| formula | symmetry | system | functional | remark | formation energy E_f [eV] |
|---|---|---|---|---|---|
| InSc2N3 | C2/m | V_Sc^0 center (site 2 of 3), 24-atom cell, from the pure elements | GGA-PBE | - | 8.9 |
| AgCuI2 | P3m1 | neutral Cu-on-Ag antisite, 36-atom cell, from the pure elements | MACE-MPA-0 (machine-learned potential) | - | 0.2 |
| BiSbAs2O10 | P-1 | neutral Sb-on-As antisite, 28-atom cell, from the pure elements | GGA-PBEsol | - | 0.5 |
| Zn2MgTe3 | P-4m2 | V_Te^0 center (site 1 of 4), 24-atom cell, from the pure elements | PET-OMat-S (machine-learned potential) | - | 2.9 |
| Ti2Cd | I4/mmm | neutral Cd vacancy, 27-atom cell, Ti-rich | r²SCAN | - | 1.4 |
| BiSb3Te6 | P1 | V_Te^0 center (site 4 of 6), 30-atom cell, from the pure elements | LDA | doubtful: it includes the strain energy of another functional's geometry | 1.5 |
| HgAgAsS3 | Cc | V_S^0 center (next to 2 Ag, 1 As and 1 Hg), 36-atom cell, from the pure elements | GGA-PBEsol | - | 1.7 |
| SnGeCSi5 | P1 | V_Si^0 center (site 4 of 5), 32-atom cell, from the pure elements | GGA-PBEsol | - | 0.2 |
| Ga3Al2As4Sb | Cm | neutral Al vacancy (next to 4 As), 30-atom cell, from the pure elements | r²SCAN | doubtful: it includes the strain energy of another functional's geometry | 4.1 |
| TiZrN | Pmn21 | Ti_Zr^0 center, 24-atom cell, from the pure elements | PET-OMat-S (machine-learned potential) | - | 0.0 |
| Nb3TaN4 | P-6m2 | V_N^0 center (next to 4 Nb and 2 Ta), 24-atom cell, from the pure elements | GGA-PBEsol | - | 4.8 |
| Ti3Hf3N4O6 | Amm2 | V_O^0 center (next to 4 Ti), 48-atom cell, from the pure elements | GGA-PBEsol | doubtful: it includes the strain energy of another functional's geometry | 5.1 |